Simulation summary

wurtzite GaP (space group P63mc), +1.5% shear strain between [1-100] and [0001] / GGA-PBEsol (remark: doubtful) / average electron effective mass: 0.18 m0 [measured: GaP (F-43m): electron mass = 0.25 m_e (n-type, cyclotron mass, B along [100], pulsed-field cyclotron resonance)]
cubic CsPbBr₃, +1% uniaxial strain along [110], other dimensions held / GGA-PBEsol (remark: doubtful: the result may have an error that comes from the set-up or the analysis) / average electron effective mass: 0.21 m0
C₃₀H₁₂O₄ (space group P1̄) / HSE06+D3(BJ) (remark: doubtful) / average electron effective mass: 2.89 m0
In₂GaAlO₆ (space group Cm), -0.5% biaxial strain in the (010) plane / GGA-PBEsol / average electron effective mass: 0.23 m0
C₁₆H₄Cl₄N₄ (space group P1̄), +0.5% biaxial strain in the (001) plane / r2SCAN+rVV10 / average electron effective mass: 2.93 m0
MgCN₂ (space group R3̄m), -2% uniaxial strain along [0001] / vdW-DF-cx / average electron effective mass: 0.96 m0
K2Mg2SbBi (space group P4mm) / LDA / average electron effective mass: 0.10 m0
C₁₀H₆B₂F₄N₄ (space group C2/m) / rMS-RPBEl / average electron effective mass: 3.49 m0
La₂Te₂S (space group R3̄m), +3% biaxial strain in the (0001) plane, other dimensions held / rev-vdW-DF2 / average electron effective mass: 0.71 m0
C₁₂H₁₂CrO₆ (space group R3), at 0.5 GPa / r2SCAN+rVV10 (remark: doubtful: the result may have an error that comes from the set-up or the analysis) / average electron effective mass: 6.37 m0
C₂₀H₂₈Br₂O₄ (space group P2₁/c), at 4 GPa / optB86b-vdW (remark: doubtful) / average electron effective mass: 5.26 m0
Sb₂S₃ (space group R3̄c) / GGA-PBEsol (remark: doubtful: it relaxed to a cell whose proportions differ from the given one's by over 8%) / average electron effective mass: 0.20 m0
InTaO₄ (space group Cmcm), -0.8% biaxial strain in the (001) plane / AM05 / average electron effective mass: 0.61 m0
Ca₃GeO₅ (space group P4̄3m) / AK13 / average electron effective mass: 0.76 m0
C₉Fe₃O₉Te₂ (space group P1̄), at 0.5 GPa / rMS-RPBEl / average electron effective mass: 4.75 m0
Kr (space group P6₃/mmc), +2% uniaxial strain along [1-100], other dimensions held / r2SCAN+D3(BJ) / average electron effective mass: 0.48 m0 [measured: unstrained Kr (solid, Fm-3m): electron mass = 0.5 m_e (from Wannier series of methyl iodide impurity, impurity absorption spectra)]